Simulation summary

Crystal	Case	Theory	Remark	Result
a-HfO2 with a surface OH coverage of 6.7 per nm²	reaction [C6H5S]* + Hf(NMe2)4 → NMe2* + [C6H5S]Hf(NMe2)3 (Hf(NMe2)4 = tetrakis(dimethylamido)hafnium) at a full inhibitor layer of benzenethiol (bound by PhSH + OH* → C6H5S* + H2O; 4.2 per nm²), less one molecule per cell,, 1.19 nm² surface unit cell	rev-vdW-DF2//r2SCAN+rVV10	not checked against measurements; one patch of a glass that a learned potential made	reaction energy with the products still adsorbed, referenced to the separated reactants -0.69 eV
the reaction Al(CH2CHCH2)(CH3)2* → Al(CH3)2* + CH2CHCH2* on Al/Ni-terminated NiAl(110)	-	RPBE//rev-vdW-DF2	this method puts whole depositions too far uphill	ΔE_r (each adsorbed species calculated separately) -0.31 eV